## wz-AlN with a cation-site B concentration of 8.33%, unstressed, one Al44B4N48 SQS, uniform polarity inversion across the flat-layer hexagonal state
DFT-r2SCAN results
remark: not checked against measurements
polarization switching barrier: 278.1 meV per formula unit
energy difference between the reversed and initial states at fixed dopant positions: 0.0 meV per formula unit

## gas-phase dissociation YCl2(SMe)⁻ → YCl(SMe) + Cl⁻
ωB97M-V//ωB97X-D3(BJ) results
remark: not checked against measurements
ΔE_diss(0 K): 3.11 eV

## single W adatom on free-standing graphene with a divacancy whose reconstruction gives three five-membered and three seven-membered rings
r²SCAN+rVV10 results
remark: this method missed its lab check
binding energy at the most stable site, relative to the free atom (positive = bound): 2.97 eV
transition-state energy relative to the isolated atom, for passage through the sheet: -0.35 eV
energy at the most stable site relative to bulk W: 5.39 eV
relative energy of the pass-through transition state (zero: W atom in its bulk): 8.01 eV
energy of the lowest-energy site referenced to the adatom on the pristine sheet: -2.38 eV
ΔETS for passing through the sheet (ref. adatom on pristine sheet): 0.24 eV

## alpha-quartz SiO2 (space group P3221), F on O's site next to P on Si's site, charge -2
DFT-r2SCAN results
remark: such values missed their lab check
initial-state ΔEB(O 1s), defective minus perfect crystal, for a single atom 2.4 Å from the defect centre (lower signed value of 2 site types there): -3.04 eV
initial-state ΔEB(O 1s) w.r.t. perfect crystal (one atom at r = 2.4 Å from defect center, higher-valued of 2 site types at this r): -1.40 eV
initial-state O 1s core-level binding energy shift relative to the pristine crystal for an atom 2.6 Å from the defect center: -1.43 eV
initial-state O 1s core-level binding energy shift relative to the pristine crystal for an atom 3.5 Å from the defect center: -1.40 eV
initial-state O 1s core-level binding energy shift relative to the pristine crystal for an atom 3.6 Å from the defect center: -2.04 eV
initial-state ΔEB(O 1s), defective minus perfect crystal, for a single atom 3.7 Å from the defect centre (lower signed value of 2 site types there): -2.39 eV

## a free-standing (101) film of 6 cation layers cut from polar orthorhombic (Pca21) HfO2, polar axis c, with 1 × (F⁻ added on the positive face and O replaced by F on the negative face) per 36 Å² cell
one-shot HSE06 on r²SCAN+rVV10 orbitals and geometries results
remark: this method missed its lab check; the k-mesh can miss a band edge
IE from the bulk valence band edge (P⁺ face): 8.08 eV
ionisation energy from the bulk band edge (polarisation's negative face): 8.49 eV

## F⁻ attack on a Si(OH)2F-OSi(OH)3 cluster representing SiO2 with Si–O bond rupture in aqueous medium, microsolvated by 3 extra waters, 1 mol/L etchant, associative route
PBE0-D3(BJ)/SMD//B3LYP-D4 results
remark: this method missed its lab check
Gibbs free energy barrier at 25 °C (largest rise from the reactants or any preceding minimum): 67.9 kJ/mol
common logarithm of the transition-state theory (TST) rate per bond per second in 1 molar etchant at 25 °C: 0.9

## an isolated pair of neutral As and Sb atoms, lowest electronic state found, spin-unrestricted
scalar-relativistic ωB97M-V results
remark: unlike r2SCAN's
net number of unpaired electrons at 0.5 Å: 2

## short-circuited SrRuO3/BaTiO3/SrRuO3 (001) capacitor with a tetragonal P4mm film and SrO-terminated electrodes, 17 cation-containing layers counted from one interface to the other in the polarization direction, TiO2 facing the electrodes, film at -0.6% equibiaxial strain, cubic SrRuO3 perovskite strained into registry with it, atomically abrupt, monodomain
r²SCAN+rVV10 results
remark: not checked against measurements
average cation Bader charge in cation layer 7: 2.30 e
average cation Bader charge in cation layer 8: 1.56 e
average cation Bader charge in cation layer 9: 2.30 e
average cation Bader charge in cation layer 10: 1.56 e
average cation Bader charge in cation layer 11: 2.30 e
average cation Bader charge in cation layer 12: 1.56 e

## amorphous In-Ga-Zn-O (In:Ga:Zn = 2:1:3), O atom (bonded to 1 In, 1 Ga and 2 Zn at 1.86 to 2.20 Å) (the higher in coupling of 2 such), quenched, defect-free, sample ID 2
HSE06 on r²SCAN geometries results
remark: such values missed their lab check; a learned potential made the glass
NQCC C_Q for ¹⁷O: 2.75 MHz

## In2O3 in the amorphous state, O atom (bonded to 4 In; to 3 In without the defect; 2.66 Å from the defect) at an O vacancy holding one H (charge +1; as H on metal; the missing O was bonded to 3 In; nearest metals In at 1.6 Å, In at 2.2 Å, In at 2.4 Å, In at 3.1 Å and In at 3.8 Å)
LAK on r²SCAN geometries results
remark: such values missed their lab check; a learned potential made the glass; includes a lasting rearrangement of the glass
NQCC C_Q for ¹⁷O: 3.92 MHz

## reaction Pt(CH3)2(CO)2(g) + SiH3CH3(g) → PtSi(s) + 2 CO(g) + 3/2 H2(g) + 3 CH3(g)
optB88-vdW//rev-vdW-DF2 results
remark: this method missed its lab check, putting depositions too far uphill
reaction energy without zero-point or thermal corrections: 4.83 eV
free energy change of the reaction at 200 °C, 1 bar of each gas: 1.51 eV
free energy change of the reaction at 300 °C, 1 bar of each gas: 0.92 eV
free energy change of the reaction at 400 °C, 1 bar of each gas: 0.33 eV

## Cl2 adsorbed on a β-Si3N4(0001) surface terminated with 6.0 NH2 nm⁻² and 6.0 NH nm⁻², molecularly adsorbed at 0.67 per nm²
HSE06-D3//r²SCAN+rVV10 results
remark: not checked against measurements
E_slab+ads − E_slab − E_ads,free: -0.56 eV

## reaction AlH3(N(CH3)3)* → AlH3* + N(CH3)3* on Ir(111) precovered with 11.6 Al per nm², slab area 1.03 × 10⁻¹⁴ cm² per cell
harmonic transition-state theory on rev-vdW-DF2 results
remark: this method missed its lab check on clean surfaces' barriers; the surface itself rearranges; an adsorbed state may be short-lived; the barrier may be too high, as the path starts above the reactants' lowest state; the saddle has no imaginary mode on a rigid slab; the search may have missed a lower arrangement of the layer; may be too fast, as any rise to the separated fragments isn't counted
log10 of the forward rate constant in s⁻¹ at 200 °C: 8.1
log10 of the forward rate constant in s⁻¹ at 300 °C: 8.9
log10 of the forward rate constant in s⁻¹ at 400 °C: 9.5

## CCCC* dissociation to 2 C2* on the Si termination of CoSi2(111)
r²SCAN+rVV10//rev-vdW-DF2 results
remark: the same calculation in rev-vdW-DF2 missed its lab check; the surface itself rearranges
ETS − EIS, with the adsorbed reactant as initial state: 0.83 eV

## reaction TaNBr* + H* → TaN* + HBr* on N-terminated ε-TaN(10-11)
rev-vdW-DF2 results
remark: this method missed its lab check; probably too high; only an estimate, as no saddle converged
activation energy relative to the separately adsorbed reactants: 3.37 eV

## [VO(O2)2(H2O)]⁻ = [VO(O2)2(OH)]²⁻ + H⁺ (aqueous), ligand, in any protonation state: peroxide
r²SCAN-D4/SMD//B3LYP-D4 with no outer waters and a literature proton hydration energy results
remark: the same calculation in ωB97M-V/SMD missed its lab check; the method's mean absolute error on like measurements is 4.0 log units
dissociation constant (pKa, 25 °C): 8.9